the (110) half-Heusler MnRhSb surface (4.2 Å thick film) was studied in PBEsol+SOC, where its workfunction equals 4.4 eV.
Within DFT-r2SCAN, neutral platinum on the zinc site in tetragonal PtPd$_{9}$Zn$_{2}$ in P4/mmm (48-atom supercell) is found to have an average outward relaxation of the first-neighbor shell around the defect of 0.022 angstrom and a largest host-atom relaxation distance of 0.039 angstrom.
Within MACE-MPA-0 (machine-learned potential), RhNiSi2Ge2 in Cm is found to have a volume per atom of 16 Å³/atom.
Within DFT-PBEsol, Sr2MnNi3Ge4 in C222 (remark: doubtful: it relaxed to a cell whose proportions differ from the given one's by over 8%) is found to have a density of electronic states g(E) within roughly 0.4 eV on either side of the Fermi level of 0.621 states/eV per atom, a DOS spin polarization near E$_{F}$ of -0.13 % and a highest spin moment of any atom of 2.775 Bohr magnetons.
the (010) rhombohedral Cd$_{4}$HgS$_{3}$Se$_{2}$ surface in R3m (8.4 Å thick film) was studied in DFT-HSE06, where its conduction band minimum below the vacuum level equals 4.2 eV.
Within DFT-r2SCAN, the (110) cubic MoMn$_{2}$Al surface in Fm-3m (6.2 Å thick film) (remark: doubtful) is found to have a net magnetic moment μ of 1.5 μB per atom.
The (10-10) surface of Y3Ag2Al in P-3m1 (8.7 Å film) was studied in DFT-r2SCAN, where its surface energy σ equals 1.2 J/m^2.
Within DFT-PBEsol, monoclinic Li$_{2}$BaSiSTe$_{2}$Se in Cm is found to have a compression modulus of 30 GPa.
Neutral zinc on the vanadium site (7-fold site) in orthorhombic ZnV$_{2}$O$_{6}$ (zinc metavanadate) in Amm2 (36-atom supercell) was studied in DFT-r2SCAN (remark: doubtful: the moment doesn't fit the electron count, so bands are partly filled on this k-mesh), where its net magnetic moment of the simulation cell (spin only) equals 2.78 Bohr magnetons and its highest spin moment of any atom equals 1.527 Bohr magnetons.
A neutral S-on-Se antisite (next to 3 Mo) in WMo3S4Se4 in P-6m2 (36-atom cell, from the pure elements) was studied in SevenNet-0+D3(BJ) (machine-learned potential), where its E$_{form}$ equals -0.5 eV.
A (110) film of Sc$_{3}$RuAg$_{2}$ (film thickness ~9 Å, plane indexed on the ordered lattice) was studied in DFT-PBEsol, where its workfunction equals 3.8 eV.
Within r2SCAN+SOC, tetragonal LuCuC in P4$_{2}$/mmc is found to have a volume per atom of 15 Å³/atom.
Within DFT-HSE06, the (11-20) trigonal Ga$_{4}$NP$_{2}$As surface in P3m1 (5.6 Å thick film) is found to have a calculated band gap of 1.7 eV.
A vanadium atom occupying a molybdenum lattice site in monoclinic Tl$_{2}$MoO$_{4}$ (thallium molybdate) in C2 (on 1 of 4 sublattice sites) was studied in DFT-PBEsol, where its substitution energy E$_{sub}$ equals 0.4 eV.
Within DFT-r2SCAN, a neutral carbon vacancy (site 4 of 5) in rhombohedral Ta$_{3}$TiVC$_{5}$ in R3m (40-atom supercell, elemental reference states) is found to have an E$_{form}$ of 1.2 eV.
The (11-20) surface of ZnInF6 in R-3 (13.2 Å film) was studied in DFT-r2SCAN, where its density of electronic states g(E) within roughly 0.2 eV on either side of the Fermi level equals 0.803 states/eV per atom.